formula & symmetry & system & theory & result \\
\hline
orthorhombic titanium disilicide (TiSi$_2$) & Fddd, #70 & freestanding 0.62 nm (010) film, ordered oxygen adatoms on the upper surface at 4.9 per nm², 9 atomic planes, both surfaces ending in silicon and cut 0.72 Å above the nearest underlying titanium plane, axes a, b, c in order of increasing length & r2SCAN & height of O above the film's highest atom 0.85 Å; shortest distance from adsorbed O to Si 1.66 Å; shortest distance from adsorbed O to Ti 1.87 Å \\
NbAs & I41md & free-standing 0.69 nm thick (100) film, 4 atomic layers, with 2.4 O atoms/nm² adsorbed in an ordered layer on the top face & r2SCAN & height of O above the film's highest atom 0.75 Å; shortest distance from adsorbed O to Nb 2.07 Å \\